Calculated properties

Cu (Fm-3m, #225), I–vacancy complex, I next to 12 Cu, including the vacancy's formation, I taken from HI with release of H2 / PBEsol on rescaled r2SCAN geometries (remark: not checked against measurements) / solution energy E_sol excluding zero-point energy 2.58 eV / E_sol incl. r2SCAN ZPE 2.59 eV
MoN (Pnma, #62), interstitial Al / optB86b-vdW on r2SCAN geometries (remark: not checked against measurements; the perfect host can distort, which makes this less sure) / solution energy of Al relative to bulk Al 6.25 eV
Zr (P6_3/mmc, #194), substitutional W dopant / optB86b-vdW on r2SCAN geometries (remark: not checked against measurements) / solution energy of W relative to bulk W 1.36 eV
Ti2AlC (P63/mmc), B trapped at a vacancy of C, B next to 6 Ti, including the vacancy's formation, B taken from B2H6 with release of H2, removed C referred to the pure element / r²SCAN (remark: not checked against measurements) / solution energy E_sol excluding zero-point energy 1.70 eV / solution energy E_sol including zero-point energy 1.38 eV
TiN (Fm-3m), Co on Ti's site / r²SCAN (remark: not checked against measurements) / E_sol(Co), μ_Co = E_bulk(Co), μ_Ti = E_bulk(Ti) 3.74 eV
TiC (Fm-3m, #225), interstitial Mn / optB86b-vdW on r2SCAN geometries (remark: not checked against measurements) / solution energy of Mn relative to bulk Mn 6.22 eV
HfB2 (P6/mmm, #191), Cu atom occupying a Hf lattice site / r²SCAN (remark: not checked against measurements; may not be converged with the cell's size) / E_sol(Cu), μ_Cu = E_bulk(Cu), μ_Hf = E_bulk(Hf) 4.82 eV
Mo_i in amorphous Zn2SiO4, charge +1, Fermi level at mid-gap, mean over cells' lowest sites / DD-PBE0 on r2SCAN geometries (remark: not checked against measurements; a learned potential made the glass; an electronic state is unsure) / dissolution energy with respect to a free Mo atom -4.45 eV